DFT results

* Li3Ir [Fm-3m], (331) surface: r2SCAN work function 2.91 eV
* Hf2NbAl [Cmcm], (221) surface: r2SCAN work function 4.22 eV
* Ba3Ag3Cd8 (123) [Immm]: r2SCAN work function 3.06 eV
* Ta2Ga3Al3 (112) [P-4m2]: r2SCAN work function 4.37 eV
* CeV2O5 (100) [Pbam]: r2SCAN work function 3.51 eV
* ScNbSi (001) [P4/nmm]: r2SCAN work function 2.71 eV
* BaRhSn4 (100) [Pmma]: r2SCAN work function 4.06 eV
* La4Zn2O (001) [I4/mmm]: r²SCAN+rVV10 work function 2.22 eV